First-principles data

r2SCAN predicts that titanite-type CaGe2O5 [C2/c] has a computed band gap of 3.47 eV.

HSE06 predicts that Rb2RhH5 [P42nm] has a computed minimum direct energy gap of 3.18 eV.

PBEsol predicts that CuH2F4 [P2_1/c] has an energy width of the frontier d-orbital band of 1.40 eV, a largest transfer integral within the frontier d-band manifold of 0.188 eV, a dimensionality of the network of ions linked by large transfer integrals of 2 and a spread of the on-site energies of the frontier d orbitals of 0.38 eV.

PBE predicts that K3VOS3 [Cmc2_1] has a computed minimum direct energy gap of 2.18 eV.

r2SCAN gives CaCu3S4 [P-3m1] a mean atomic volume of 19.0 Å^3/atom.

r²SCAN+rVV10 gives Na3Be2Ge3As [Cmcm] a density ρ of 3.46 g cm⁻³, an energy relative to the most stable decomposition products of 46 meV per atom and an E_coh per atom of 3.15 eV/atom.

the RPA on formation and cohesion (on PBEsol's orbitals) gives YPtAl2 [Cmcm] a RPA energy of formation ΔE_f of -1.05 eV/atom.

r2SCAN predicts that FeBe2H6 [P-31m] has a net magnetic moment μ of 0.00 Bohr magnetons per atom.